Calculated properties

[PET-MAD-S 1.6+D3(BJ) (machine-learned potential)] BeCdSe2 in P-4m2, tetragonal, ε_biax = +1% in the (001) plane: E_strained − E_unstrained = 1.054 meV atom⁻¹, ⟨σ∥⟩ (tension positive) = 0.758 GPa
[DFT-PBEsol] rhombohedral lanthanum ferrite in R-3c, rhombohedral, +2.4% biaxial (0001) strain at constant perpendicular cell length (remark: doubtful): E_strained − E_unstrained = 14.26 meV atom⁻¹, ⟨σ∥⟩ (tension positive) = 7.995 GPa
[DFT-PBEsol] ordered In0.5Al0.5Sb in P3m1, trigonal, ε_biax = +1.5% in the (11-20) plane: E_strained − E_unstrained = 4.005 meV atom⁻¹, ⟨σ∥⟩ (tension positive) = 1.398 GPa
[DFT-PBEsol] A-type yttrium oxide, +2.4% biaxial (0001) strain at constant perpendicular cell length: E_strained − E_unstrained = 17.74 meV atom⁻¹, ⟨σ∥⟩ (tension positive) = 8.714 GPa